Task: estimate the ωB97M-V/SMD//B3LYP-D4 result for H<sub>2</sub>F<sub>3</sub>⁻-induced rupture of the Si–O linkage of Si(OH)F<sub>2</sub>-OH in aqueous medium (associative pathway, 3 additional explicit waters, etchant concentration 1 mol/L) (remark: this method missed its lab check).
Answer: electronic complexation energy (reactant complex minus separated reactants) -60.9 kJ mol⁻¹, electronic energy of the first transition structure (Si–F formation accompanied by H transfer) measured from the reactants at infinite separation -33.9 kJ mol⁻¹, ΔE<sub>el</sub> (separated reactants → INT1 adduct) -85.2 kJ mol⁻¹, ΔE(TS2, H transfer) relative to separated reactants -54.9 kJ mol⁻¹, electronic energy change on forming the second intermediate (an adduct) from the isolated reactants -74.3 kJ mol⁻¹ and relative electronic energy of TS3 (Si-O scission, separated reactants set to zero) -48.0 kJ mol⁻¹

Task: estimate the r2SCAN on r2SCAN+rVV10 geometries result for a surface Hf atom (bonded to 4 O, and to O of the adsorbate; 0.9 Å below the adsorbate-free surface's top heavy atom) beside reacted HCOOH (split into CHO2 (on Hf) and H (on O)) on clean (001) face of HfO<sub>2</sub> in the monoclinic phase (adsorbate coverage of 0.95 per nm²) (remark: the surface is metastable, as it has a lower form; other products may be lower).
Answer: Hf Bader charge (ground state) 2.57 e and Bader charge on Hf in the core-hole state, including the charge of the hole 2.72 e

Task: estimate the rev-vdW-DF2 result for a 5-atom Al cluster on bare Ge(100), with buckled dimers (p(2×2)) (lowest form found, unreacted with the surface) (remark: the same calculation in r2SCAN+rVV10 missed its lab check; the intact adatom is only metastable; a much lower form may have been missed; rests on an intact structure that is metastable against reacting with the surface; the flat form isn't level).
Answer: average adatom–adatom binding energy per atom of the cluster, isolated-adatom reference (positive = attractive) 0.57 eV

Task: estimate the r²SCAN result for Pd on the Zr site in monoclinic ZrO<sub>2</sub> (total spin moment of 2 μB in the +2 charge state and 1 μB in the +1 charge state, with a metastable structure in the +1 charge state) (remark: the same atoms are lower as another defect; one charge would lose its carrier to a band; the host also self-traps holes; such energies were too low in their lab check).
Answer: vertical hole photoionization energy of the defect in charge state +2 0.45 eV